Calculated properties

formula & case & functional & remark & initial-state zinc 1s core-electron binding energy minus its mean value in the film without defects [eV] & initial-state contribution to the Zn 1s binding energy shift, referenced to the same atom with no defect present [eV] \\
\hline
amorphous In-Ga-Zn oxide (In:Ga:Zn = 2:1:3) & Zn atom (bonded to 4 O; 2.33 Å from the defect) at interstitial H (charge -1; as a hydroxyl; nearest metals Zn at 2.3 Å, Zn at 2.3 Å, Zn at 2.5 Å, Zn at 2.6 Å and Zn at 2.8 Å) & r2SCAN & not checked against measurements; a learned potential made the glass; metals trap two of the electrons, and in HSE06 such forms are almost never as stable as charge +1; includes a lasting rearrangement of the glass; without the cell's charged background, about 0.2 eV higher per unit of positive charge; with the core hole its sign may differ & 0.31 & 0.11 \\